Compound; Space group; Method; Result
Pb4Cd2Se5Te; P-3m1; optB88-vdW; "elastic stiffness constant C13 35.31 GPa; elastic stiffness constant C33 72.79 GPa; elastic stiffness constant C44 28.97 GPa; ν_VRH 0.291; polycrystalline longitudinal elastic wave velocity v_l 3.260 km/s; polycrystalline shear wave velocity 1.769 km/s"
Rb4KI5; I4/mmm; PBEsol; "elastic stiffness constant C13 3.00 GPa; elastic stiffness constant C33 27.72 GPa; elastic stiffness constant C44 2.89 GPa; ν_VRH 0.292; polycrystalline longitudinal elastic wave velocity v_l 2.278 km/s; polycrystalline shear wave velocity 1.234 km/s"
Co4Sb2Sc; P42/mnm, tetragonal; PBEsol; "elastic stiffness constant C13 119.8 GPa; elastic stiffness constant C33 222.2 GPa; elastic stiffness constant C44 72.65 GPa; largest local spin magnetic moment μ_spin 0.786 Bohr magnetons; ν_VRH 0.343; polycrystalline longitudinal elastic wave velocity v_l 5.008 km/s"
Br6Li2Pt; P-31m, trigonal; rVV10; "elastic stiffness constant C13 6.82 GPa; elastic stiffness constant C33 25.18 GPa; elastic stiffness constant C44 1.40 GPa; ν_VRH 0.340"